## triclinic Ag$_2$CdHgAs$_2$S$_6$ (P1)
optB88-vdW results
electron band mass: 0.47 m0

## trigonal MgCdZnS$_3$ (P3m1), neutral H interstitial, simulation box of 24 atoms
DFT-PBEsol results
maximum host-atom displacement Δr$_{max}$: 0.564 Å

## LaAlTe3 (I-4m2), (100) surface, 4.4 Å film
DFT-PBEsol results
mean nearest-neighbour (NN) spacing: 2.776 Å
film thickness t from the outermost nuclear positions: 3.389 Å
shortest interatomic distance: 2.656 Å

## orthorhombic BiSbSe$_3$(100) slab (Pnma), 5.8 Å thick
WC results
remark: doubtful: it includes the strain energy of another functional's geometry
E$_{surf}$: 0.17 J/m^2